## Ca2Pd3AuGa4 (space group P-4m2), neutral Pd-on-Ga antisite (site 3 of 3), 30-atom cell
r²SCAN+SOC results
density of states within about 0.4 eV of the Fermi level: 0.446 states/eV per atom

## Ca3Ag7Zn2 (space group C2/m)
r²SCAN+D3(BJ)-ATM results
density of states within about 0.4 eV of the Fermi level: 0.461 states/eV per atom